Calculated properties

Task: estimate the r²SCAN result for the Vac_Ru^0 defect in Hf3Ru2Ir (space group No. 123) (cell size N_atoms = 24).
Answer: average displacement of first-nearest-neighbor atoms away from the defect site -0.049 Å and maximum displacement of a host atom from its unrelaxed position 0.079 Å

Task: estimate the r²SCAN result for the Cu_Al^0 defect in HfCuGaAl (space group No. 47) (cell size N_atoms = 32).
Answer: average displacement of first-nearest-neighbor atoms away from the defect site -0.041 Å and maximum displacement of a host atom from its unrelaxed position 0.130 Å

Q: What does r²SCAN give for the Vac_Ag^0 defect (site 3 of 7) in Ag14GaGe (space group No. 38) (cell size N_atoms = 32)?
A: The average displacement of first-nearest-neighbor atoms away from the defect site is -0.037 Å and the maximum displacement of a host atom from its unrelaxed position is 0.067 Å.

Q: What does r²SCAN give for the Vac_Ti^0 defect (site 1 of 5) in Ti12PtIn3 (space group No. 123) (cell size N_atoms = 32)?
A: The average displacement of first-nearest-neighbor atoms away from the defect site is -0.089 Å and the maximum displacement of a host atom from its unrelaxed position is 0.221 Å.

Task: estimate the r²SCAN result for a neutral Ca-on-Pd antisite in Ca2Pd6Sn (space group P-3) (27-atom cell).
Answer: average displacement of first-nearest-neighbor atoms away from the defect site 0.102 Å and maximum displacement of a host atom from its unrelaxed position 0.279 Å

Q: What does GGA-PBEsol give for the Vac_Sb^0 defect (site 3 of 3) in La2MnRh3Sb4 (space group No. 115) (cell size N_atoms = 30)?
A: The average displacement of first-nearest-neighbor atoms away from the defect site is -0.749 Å and the maximum displacement of a host atom from its unrelaxed position is 1.534 Å.

Q: What does r2SCAN+rVV10 give for the Vac_Mo^0 defect (next to 2 S) in WMo3S4Te4 (space group No. 25) (cell size N_atoms = 24)?
A: The average displacement of first-nearest-neighbor atoms away from the defect site is 0.072 Å and the maximum displacement of a host atom from its unrelaxed position is 0.156 Å.

Task: estimate the r²SCAN result for the Ge_Ni^0 defect in Ni2HfGe2 (space group No. 139) (cell size N_atoms = 25).
Answer: average displacement of first-nearest-neighbor atoms away from the defect site 0.188 Å and maximum displacement of a host atom from its unrelaxed position 0.194 Å

Q: What does r²SCAN give for the Vac_Pt^0 defect (site 2 of 4) in Pt9Pd2Au (space group No. 123) (cell size N_atoms = 24)?
A: The average displacement of first-nearest-neighbor atoms away from the defect site is -0.043 Å and the maximum displacement of a host atom from its unrelaxed position is 0.110 Å.

Task: estimate the GGA-PBEsol result for the Vac_Cl^0 defect (12-fold site) in europium(II) chloride (space group No. 62) (cell size N_atoms = 24).
Answer: average displacement of first-nearest-neighbor atoms away from the defect site -0.095 Å and maximum displacement of a host atom from its unrelaxed position 0.215 Å

Task: estimate the HSE result for a neutral Cd-on-Pb antisite (site 3 of 3) in Pb3CdSn2Se6 (space group P1) (24-atom cell).
Answer: average displacement of first-nearest-neighbor atoms away from the defect site -0.101 Å and maximum displacement of a host atom from its unrelaxed position 0.414 Å

Task: estimate the r²SCAN result for the Vac_Sr^0 defect in SrFeRhAs2 (space group No. 119) (cell size N_atoms = 25).
Answer: average displacement of first-nearest-neighbor atoms away from the defect site -0.014 Å and maximum displacement of a host atom from its unrelaxed position 0.135 Å

Task: estimate the GGA-PBEsol result for the Vac_Ni^0 defect (11-fold site) in Fe2Ni7 (space group No. 189) (cell size N_atoms = 27).
Answer: average displacement of first-nearest-neighbor atoms away from the defect site -0.032 Å and maximum displacement of a host atom from its unrelaxed position 0.061 Å

Task: estimate the r2SCAN+D3(BJ) result for the Vac_S^0 defect (3-fold site) in CdHg2S3 (space group No. 5) (cell size N_atoms = 24).
Answer: average displacement of first-nearest-neighbor atoms away from the defect site -0.126 Å and maximum displacement of a host atom from its unrelaxed position 0.795 Å

Task: estimate the r²SCAN result for the Vac_W^0 defect in WNi6Ga (space group No. 123) (cell size N_atoms = 32).
Answer: average displacement of first-nearest-neighbor atoms away from the defect site -0.019 Å and maximum displacement of a host atom from its unrelaxed position 0.033 Å

Task: estimate the r²SCAN result for the Zn_Cd^0 defect in CdZn3S3Se (space group No. 38) (cell size N_atoms = 32).
Answer: average displacement of first-nearest-neighbor atoms away from the defect site -0.153 Å and maximum displacement of a host atom from its unrelaxed position 0.162 Å

Task: estimate the GGA-PBEsol result for the Vac_Te^0 defect in SrAg2Te2 (space group No. 164) (cell size N_atoms = 45).
Answer: average displacement of first-nearest-neighbor atoms away from the defect site -0.750 Å and maximum displacement of a host atom from its unrelaxed position 1.025 Å

Task: estimate the r²SCAN result for the Vac_B^0 defect (site 2 of 2) in huntite-type YbAl3B4O12 (cell size N_atoms = 40).
Answer: average displacement of first-nearest-neighbor atoms away from the defect site 0.153 Å and maximum displacement of a host atom from its unrelaxed position 0.285 Å

Task: estimate the HSE result for the Vac_Sn^0 defect (site 2 of 3) in In2Sn3S7 (space group No. 11) (cell size N_atoms = 48).
Answer: average displacement of first-nearest-neighbor atoms away from the defect site 0.134 Å and maximum displacement of a host atom from its unrelaxed position 1.084 Å

Q: What does r²SCAN give for a neutral O vacancy (site 3 of 4) in Cs2V5O13 (space group I4mm) (40-atom cell)?
A: The average displacement of first-nearest-neighbor atoms away from the defect site is 0.291 Å and the maximum displacement of a host atom from its unrelaxed position is 0.358 Å.

Q: What does r²SCAN give for a neutral Sc vacancy (next to 5 Bi and 1 Te) in Sc5Bi4Te (space group I4/m) (30-atom cell)?
A: The average displacement of first-nearest-neighbor atoms away from the defect site is -0.040 Å and the maximum displacement of a host atom from its unrelaxed position is 0.064 Å.

Task: estimate the r²SCAN result for the As_Sb^0 defect (site 3 of 3) in InGa3AsSb3 (space group No. 25) (cell size N_atoms = 32).
Answer: average displacement of first-nearest-neighbor atoms away from the defect site -0.129 Å and maximum displacement of a host atom from its unrelaxed position 0.146 Å

Task: estimate the r²SCAN result for a neutral Hf-on-Ir antisite (site 2 of 2) in HfMnIr2 (space group Pmmm) (32-atom cell).
Answer: average displacement of first-nearest-neighbor atoms away from the defect site 0.069 Å and maximum displacement of a host atom from its unrelaxed position 0.185 Å

Task: estimate the HSE result for the Vac_O^0 defect (site 1 of 2) in NaCoNi2O6 (space group No. 12) (cell size N_atoms = 30).
Answer: average displacement of first-nearest-neighbor atoms away from the defect site 0.001 Å and maximum displacement of a host atom from its unrelaxed position 0.253 Å